PBEsol predicts that TaS2 [Pnnm] has an electronic density of states near the Fermi level (within about 0.2 eV) of 0.536 states/eV per atom.
MS2 gives InAuSb₂ (indium gold antimonide) [P3m1] an electronic density of states near the Fermi level (within about 0.2 eV) of 0.529 states/eV per atom and an average vF of 6.575 10⁵ m/s.
PBEsol gives TiTaCo3Al3 [Pmm2] an electronic density of states near the Fermi level (within about 0.2 eV) of 0.929 states/eV per atom.
r2SCAN+rVV10 gives 1T-TiSe₂ an electronic density of states near the Fermi level (within about 0.2 eV) of 0.195 states/eV per atom and an average vF of 3.396 10⁵ m/s.
vdW-DF-cx predicts that HfPdGe (hafnium palladium germanide) [P4/nmm] has an electronic density of states near the Fermi level (within about 0.2 eV) of 0.706 states/eV per atom.
PBE predicts that MgFe2B2 [I4/mmm] (remark: not the ground state) has an electronic density of states near the Fermi level (within about 0.2 eV) of 0.437 states/eV per atom, a spin polarisation near the Fermi level of -40.98 % and a largest atomic spin magnetic moment of 1.314 μ_B.
PBE gives PtMoSe₂Te₂ [P6̄m2] an electronic density of states near the Fermi level (within about 0.2 eV) of 0.373 states/eV per atom.
PBEsol predicts that Ti₃Co₃Ge₂Si [P6̄] (+2% biaxial strain in the (0001) plane, other dimensions held) has an electronic density of states near the Fermi level (within about 0.2 eV) of 0.864 states/eV per atom, a total energy per atom referenced to zero strain of 13.00 meV per atom and an average in-plane stress (tensile positive) of 7.646 GPa.
PBEsol predicts that ordered VGe₀.₂₅Sn₀.₇₅ [P2/m] has an electronic density of states near the Fermi level (within about 0.2 eV) of 1.098 states/eV per atom.
rev-vdW-DF2 gives PdReSe₂Te₂ [Pm] (on the lattice of PtReSe2Te2) an electronic density of states near the Fermi level (within about 0.2 eV) of 0.562 states/eV per atom.
AM05 predicts that Cd2SnS2Te [Imm2] has an electronic density of states near the Fermi level (within about 0.2 eV) of 0.168 states/eV per atom.
PBE predicts that Cu₃AsSe₂S₂ [Cmm2] has an electronic density of states near the Fermi level (within about 0.2 eV) of 0.298 states/eV per atom.
SCAN gives BaTaO₃ (barium tantalum oxide) [Pm3̄m] (remark: doubtful) an electronic density of states near the Fermi level (within about 0.2 eV) of 0.230 states/eV per atom.
PBEsol gives the Ca-Pb compound CaPb₂ [P6₃/mmc] (-2% biaxial strain in the (0001) plane) an electronic density of states near the Fermi level (within about 0.2 eV) of 0.483 states/eV per atom, a total energy per atom referenced to zero strain of 8.854 meV per atom and an average in-plane stress (tensile positive) of -2.249 GPa.
r2SCAN gives PbGe₇ (lead germanide) [P3m1] an electronic density of states near the Fermi level (within about 0.2 eV) of 0.122 states/eV per atom.
WC predicts that ordered In₀.₂₅Ga₀.₇₅P₀.₂₅Sb₀.₇₅ [R3m] (remark: doubtful) has an electronic density of states near the Fermi level (within about 0.2 eV) of 0.033 states/eV per atom.
r2SCAN gives Pb₂FeNbO₆ (lead iron niobium oxide) [P4/mmm] (on the lattice of Ba2FeNbO6) an electronic density of states near the Fermi level (within about 0.2 eV) of 0.099 states/eV per atom, a spin polarisation near the Fermi level of -57.68 % and a largest atomic spin magnetic moment of 4.074 μ_B. Measurements on unstrained PbFe0.5Nb0.5O3 (alloy, rhombohedral perovskite, R3) find an ordered moment of 2.55 μB (polycrystal, for Fe, 4.2 K, neutron diffraction).
PBE predicts that Ca₂MnCuO₆ (calcium manganese copper oxide) [P4/mmm] has an electronic density of states near the Fermi level (within about 0.2 eV) of 0.650 states/eV per atom, a spin polarisation near the Fermi level of 53.49 % and a largest atomic spin magnetic moment of 1.964 μ_B.
r2SCAN gives TiPtSe4 [P-3m1] an electronic density of states near the Fermi level (within about 0.2 eV) of 0.218 states/eV per atom.
LDA predicts that rutile NbO₂ has an electronic density of states near the Fermi level (within about 0.2 eV) of 0.495 states/eV per atom.
r2SCAN predicts that Ti₂NBr [P6̄m2] has an electronic density of states near the Fermi level (within about 0.2 eV) of 0.462 states/eV per atom and an average vF of 3.076 10⁵ m/s.
LDA predicts that HfNbB₂ (hafnium niobium boride) [Pmn2₁] has an electronic density of states near the Fermi level (within about 0.2 eV) of 0.347 states/eV per atom.
r2SCAN gives the Al-Sn compound AlSn [Pm3̄m] an electronic density of states near the Fermi level (within about 0.2 eV) of 0.492 states/eV per atom.
PBEsol gives the Ru-Co-Cu compound Ru₂CoCu [Pmm2] an electronic density of states near the Fermi level (within about 0.2 eV) of 1.197 states/eV per atom, an average vF of 2.509 10⁵ m/s, a spin polarisation near the Fermi level of -22.87 %, a largest atomic spin magnetic moment of 1.295 μ_B, a direction-averaged Drude plasma frequency of 4.731 eV and an orientation-averaged ρλ product of 7.726 10⁻¹⁶ Ω m².